Cd$_{2}$ZnS$_{3}$ [Imm2, orthorhombic] | PBE | volume: 23.9 Å³ per atom
MoSSe [Cm, monoclinic], +1.5% biaxial strain in the (100) plane, other dimensions held | PBE+D3(BJ) | mean distance to the nearest neighbour: 2.451 Å | shortest distance from S to its first shell of neighbours: 2.402 Å | longest distance from S to its first shell of neighbours: 2.424 Å
CuBr2 [P4/mmm] | PET-MAD-S 1.6 (machine-learned potential) (remark: doubtful: it includes the strain energy of another functional's geometry) | formation energy: -0.23 eV per atom; vs expt.: CuBr2 (C2/m): formation enthalpy -141.8 kJ/mol (298.15 K)
SnMoSe$_{4}$ [P$\bar{3}$m1, trigonal], at 1 GPa | PBE+D3(BJ) | lattice constant a: 3.491 Å | lattice constant c: 24.52 Å | density: 6.809 g/cm³ | mean distance to the nearest neighbour: 2.640 Å | shortest distance from Mo to its first shell of neighbours: 2.574 Å | longest distance from Mo to its first shell of neighbours: 2.576 Å
cubic SrZrO$_{3}$ | PBE | density: 5.176 g/cm³ | mean distance to the nearest neighbour: 2.260 Å | lattice constant a: 4.175 Å | mean distance from the Zr site to its 6 nearest neighbours: 2.087 Å; vs expt.: density 5.48 g/cm³ (cubic perovskite, pycnometry), a = 4.154 Å (cubic perovskite, high-temperature phase, stable above 1360 K)
TaNb3S8 [Cmmm] | MACE-MPA-0 (machine-learned potential) | formation energy: -0.87 eV per atom
SnSi$_{5}$C$_{6}$ [P3m1, trigonal] | GFN1-xTB (tight binding) (remark: without LO-TO splitting) | highest zone-center phonon: 881 cm⁻¹
Re$_{2}$S$_{3}$Se [Pm, monoclinic] | PBE | calculated band gap: 0.00 eV
CuO [P42/mmc], +0.5% biaxial strain in the (001) plane | LDA | lowest optical phonon at the zone centre (negative if imaginary): 180.8 cm⁻¹
Pb2TiSnO6 [P4/mmm] | MACE-MPA-0 (machine-learned potential) | lowest optical phonon at the zone centre (negative if imaginary): -166.2 cm⁻¹
Cd$_{6}$S$_{3}$Se$_{2}$Te [Cm, monoclinic], -0.8% uniaxial strain along [010] | Stillinger-Weber (force field) | volume: 27.1 Å³ per atom
Sn$_{3}$GeSi$_{2}$N$_{8}$ [Pm, monoclinic], +1.6% biaxial strain in the (010) plane | SevenNet-0 (machine-learned potential) | energy relative to the unstrained cell: 6.443 meV/atom | mean in-plane stress, positive in tension: 4.503 GPa